Simulation summary

CsNa₂InCl₆ (R3); GGA-PBEsol (remark: without LO-TO splitting); top zone-centre optical mode: 264 cm^-1